Simulation summary

At the rev-vdW-DF2//r2SCAN+rVV10 level, the initially clean (100) surface of MgO after 0.7 O per nm² have each been replaced by 2 Br (A = 1.41 nm² per surface cell) shows a vacuum level shift relative to the unmodified surface, referenced to the electrostatic potential deep in the slab of 1.21 eV.
At the DFT (r2SCAN) level, Br on O's site in monoclinic HfO2 (P21/c) (in its lowest form at each charge) (remark: the supercell may bias an open shell's anisotropy; not checked against measurements) shows a dE_f/dε for biaxial strain in the (001) plane, tension positive, q = 0 of -306 meV/% and a strain coefficient of the formation energy for uniaxial stress along [100], tension positive, charge state q = 0 of -51 meV/%.
According to DFT (r2SCAN), C on O's site next to F on O's site in HfZrO4 (Pc) (polar orthorhombic phase, Hf and Zr in alternate (001) planes, charge -1, on the O site with 2 Hf at 2.12 to 2.24 Å and 2 Zr at 2.15 to 2.26 Å and the O site with 2 Zr at 2.03 to 2.16 Å and 1 Hf at 2.13 Å) (remark: such values missed their lab check) has an initial-state O 1s ΔBE referenced to the defect-free host (1 atom, distance to defect center 3.3 Å, algebraic minimum over 2 nonequivalent sites at that distance) of -0.27 eV, an initial-state O 1s core-level binding energy shift relative to the pristine crystal for an atom 3.3 Å from the defect center (higher value of 2 inequivalent site types at that distance) of -0.16 eV, an initial-state O 1s BE shift vs. pristine bulk (one atom, 3.5 Å from defect center) of -0.08 eV, an initial-state O 1s BE shift vs. pristine bulk (one atom, 3.8 Å from defect center) of -0.07 eV, an initial-state O 1s BE shift vs. pristine bulk (one atom, 4.1 Å from defect center) of -0.27 eV and an initial-state O 1s BE shift vs. pristine bulk (one atom, 4.7 Å from defect center) of -0.34 eV.
According to r2SCAN+rVV10, the ligand transfer O* + SOCl2 → O-SOCl* + Cl*, which hands Cl to a top Ti atom (originally bonded to 5 O) on clean anatase TiO2 (101) slab (A = 1.55 nm² per surface cell) (remark: not checked against measurements) has a barrier height measured from the adsorbed state of 0.44 eV, an ETS relative to the separated reactants of -0.38 eV, an activation energy of the reverse reaction of 0.96 eV and an overall barrier height, max(Ej − Ei) for state j after state i of 0.44 eV.